Calculated properties

compound  symmetry  case  method  result
CoRhIr2Cu2  Pmm2  -  PET-OMat-S (machine-learned potential)  volume 13.1 Å³/atom
aluminum oxide  R3m, no. 160  biaxial ε∥ = +0.75%, (0001) plane  r²SCAN  E_strain 1.847 meV atom⁻¹; mean in-plane stress σ∥ (positive = tensile) 4.300 GPa